compound; symmetry; system; functional; remark; result
CoMo intermetallic; Pm3̄m; -; r²SCAN+rVV10; "not the ground state; doubtful"; volume 13.4 Å³/atom
zinc tin oxide ZnSnO₂; Imma; -; SevenNet-0+D3(BJ) (machine-learned potential); -; volume 16.0 Å³/atom
lead nickel oxide PbNi₂O₃; Cmmm; under 6 GPa pressure; DFT-PBEsol; -; "density of states within about 0.2 eV of the Fermi energy 0.684 states/eV per atom; near-EF spin polarization -26.52 %; largest atomic spin magnetic moment 0.205 μB"
MoNi₂Cu intermetallic; P6̄m2; -; PET-OMat-S (machine-learned potential); -; "second-order elastic constant C44 69.65 GPa; ν (Hill average) 0.382; polycrystalline longitudinal elastic wave velocity vl 5.127 km s⁻¹; speed of sound (shear waves, polycrystal) 2.238 km s⁻¹; θD from the mean sound velocity 324.7 K"